DFT results

| Compound | Space group | System | Functional | Remark | Highest zone-center phonon [cm-1] |
|---|---|---|---|---|---|
| orthorhombic ZrCu$_{2}$Ni$_{2}$Ga | Imm2 | biaxially strained by -0.5% in the (001) plane | PBEsol | without LO-TO splitting | 378 |
| orthorhombic InAl$_{2}$NAs$_{2}$ | Immm | - | HSE06 | without LO-TO splitting | 372 |
| hexagonal TeAsCl | P6$_{3}$mc | +2.4% axial strain along [1$\bar{1}$00] at fixed cross-section | HSE06+D3 | without LO-TO splitting | 262 |
| tetragonal Mg$_{3}$Pt$_{2}$Au | P4/mmm | biaxially strained by -0.75% in the (110) plane | PET-OMAD-S (machine-learned potential) | without LO-TO splitting | 314 |